| crystal | system | method | remark | result |
|---|---|---|---|---|
| N-incorporated SiO₂ on the polar surfaces of 4H-SiC | Si atom (bonded to 2 O at 1.57 to 1.60 Å, 1 H at 1.64 Å and 1 N at 1.66 Å; 3.0 Å from the defect's centre; 1.4 Å into the amorphous SiO2 from the interface at the Si face (0001) of 4H-SiC) at an O vacancy (charge +1; spin moment 1 μB; 2.0 Å into the amorphous SiO2 from the interface at the Si face (0001) of 4H-SiC) in a stack | HSE06 ΔSCF | atoms' shifts narrowly missed their lab check; one small model of the interface; the mean of any spin-split line; atoms move off their sites; the carrier is trapped on other atoms nearby; the frozen core made Si's shifts 12% too large in test molecules | core-level Si 2p binding-energy shift (relative to the same atom without the defect) 0.64 eV |
| Si₄O₅N₂-covered Si(001) | Si atom (bonded to 1 O at 1.62 Å, 2 N at 1.70 to 1.77 Å and 1 S at 2.12 Å; bonded to the added S; 3.6 Å into the amorphous Si4O5N2 from the interface) at an N dangling bond (backed by two Si) with S in place of the N (charge 0; 4.0 Å into the amorphous Si4O5N2 from the interface) in a stack | PBEsol ΔSCF on HSE06 geometries | atoms' shifts narrowly missed their lab check; one small model of the interface; the frozen core made Si's shifts 12% too large in test molecules | core-level Si 2p binding-energy shift (relative to the same atom without the defect) 0.02 eV; initial-state part of the Si 2p shift (relative to the same atom without the defect) 0.24 eV; final-state (screening) part of the Si 2p shift (relative to the same atom without the defect) -0.22 eV |
| SiO2 on Si(001) | Si atom (bonded to 3 O at 1.60 to 1.62 Å and 1 Sb at 2.63 Å; bonded to the added Sb; 0.1 Å into the Si from the interface) at a Si dangling bond (backed by three Si, a model of the Pb1 centre) with Sb in place of the Si (charge 0; 0.3 Å into the Si from the interface) in a stack | r2SCAN ΔSCF on HSE06 geometries | atoms' shifts narrowly missed their lab check; one small model of the interface; the frozen core made Si's shifts 12% too large in test molecules | core-level Si 2p binding-energy shift (relative to the same atom without the defect) 0.00 eV |
| SiO₂/GaN structure with polar interfaces | Si atom (bonded to 3 O at 1.62 to 1.65 Å and 1 Si at 2.36 Å; 1.2 Å from the defect's centre; 5.0 Å into the amorphous SiO2 from the interface at the N face (000-1) of GaN) at an O vacancy (charge 0; 4.1 Å into the amorphous SiO2 from the interface at the N face (000-1) of GaN) in a stack | HSE06 ΔSCF | atoms' shifts narrowly missed their lab check; one small model of the interface; the frozen core made Si's shifts 12% too large in test molecules | core-level Si 2p binding-energy shift (relative to the mean line inside the amorphous SiO2 without the defect) -0.89 eV |